[PET-OMat-S (machine-learned potential)] SbRh3 (Pm-3m), +2.4% biaxial strain in the (001) plane: energy relative to the unstrained cell = 16.21 meV/atom, mean in-plane stress, positive in tension = 6.858 GPa
[r2SCAN] Nb2FePtSn2 (I-42d), -1.5% biaxial strain in the (100) plane: energy relative to the unstrained cell = 7.902 meV/atom, mean in-plane stress, positive in tension = -4.530 GPa
[r²SCAN+D3(BJ)] LaH₂I (P3̄m1), applied [112̄0]–[0001] shear of +5.4%: energy relative to the unstrained cell = 1.431 meV/atom, shear stress = 0.379 GPa
[MS-B86bl] β-cristobalite SiO₂ (I4̄2d), applied [110]–[001] shear of +1.2%: energy relative to the unstrained cell = 0.164 meV/atom, shear stress = 0.331 GPa
[MACE-MPA-0 (machine-learned potential)] Ba₂Y₂LiAg₃ intermetallic (I4mm), -0.5% axial strain in the [001] direction: energy relative to the unstrained cell = 0.100 meV/atom, uniaxial stress, positive in tension = -0.225 GPa
[PBEsol] lead zirconium titanium oxide Pb₂ZrTiO₆ (Cm), -1.5% equibiaxial strain in (010): energy relative to the unstrained cell = 4.436 meV/atom, mean in-plane stress, positive in tension = -3.573 GPa
[PBEsol] SrNiTeO6 (P312), +1.2% biaxial strain in the (0001) plane: energy relative to the unstrained cell = 3.071 meV/atom, mean in-plane stress, positive in tension = 3.092 GPa
[PET-MAD-S 1.6 (machine-learned potential)] indium aluminum nitride InAlN₂ (P3m1), +0.5% equibiaxial strain in (112̄0): energy relative to the unstrained cell = 0.710 meV/atom, mean in-plane stress, positive in tension = 1.718 GPa
[PET-OMAD-S (machine-learned potential)] zirconium platinum gallium antimonide Zr₂Pt₂GaSb (I4̄2d), +0.8% axial strain in the [110] direction: energy relative to the unstrained cell = 0.727 meV/atom, uniaxial stress, positive in tension = 1.408 GPa
[BEEF-vdW] SnPbZnMgS₄ (P2/m), +2.4% axial strain in the [010] direction: energy relative to the unstrained cell = 1.846 meV/atom, uniaxial stress, positive in tension = 1.137 GPa
[r²SCAN+rVV10] open-framework Si (Si24), applied [010]–[001] shear of +1.12%: energy relative to the unstrained cell = 0.300 meV/atom, shear stress = 0.398 GPa
[LDA] B19 TiAu (Pmma), -1% biaxial strain in the (100) plane (remark: doubtful): energy relative to the unstrained cell = 3.535 meV/atom, mean in-plane stress, positive in tension = -3.154 GPa
[PET-OMat-S (machine-learned potential)] Sn₂Ge₅Si (P3m1), uniaxial strain ∥ [0001]: +3%, transverse dimensions constant: energy relative to the unstrained cell = 7.994 meV/atom, uniaxial stress, positive in tension = 3.146 GPa
[PET-OMat-S (machine-learned potential)] indium aluminum antimonide InAl₃Sb₄ (P3m1), +1% equibiaxial strain in (112̄0): energy relative to the unstrained cell = 1.754 meV/atom, mean in-plane stress, positive in tension = 0.881 GPa
[PBEsol] wurtzite SiGe (P63mc), -1.2% biaxial strain in the (0001) plane: energy relative to the unstrained cell = 4.008 meV/atom, mean in-plane stress, positive in tension = -2.564 GPa
[PET-OMAD-S (machine-learned potential)] Bi₂ScSbS₆ (P1), -1.2% axial strain in the [001] direction: energy relative to the unstrained cell = 0.523 meV/atom, uniaxial stress, positive in tension = -0.531 GPa